[r²SCAN+rVV10] Pt2PoSe3 (C2/m, monoclinic): field gradient Vzz (Po) = -11.1 ×10²¹ V/m², field gradient's asymmetry (Po) = 0.67
[DFT-r2SCAN] Y3Pt8Ag (R3m, rhombohedral): field gradient Vzz (Ag) = -0.66 ×10²¹ V/m², field gradient's asymmetry (Ag) = 0.00
[r²SCAN+rVV10] Ba2TeSe4 (P21/m, monoclinic): field gradient Vzz (Te) = -28.1 ×10²¹ V/m², field gradient's asymmetry (Te) = 0.30
[DFT-r2SCAN] CaMgTaN3 (P21/m, monoclinic): field gradient Vzz (Ca) = -3.06 ×10²¹ V/m², field gradient's asymmetry (Ca) = 0.22, quadrupole coupling size (Ca) = 3.02 MHz, highest NQR line (Ca) = 0.643 MHz, field gradient Vzz (Mg) = 1.68 ×10²¹ V/m², field gradient's asymmetry (Mg) = 0.08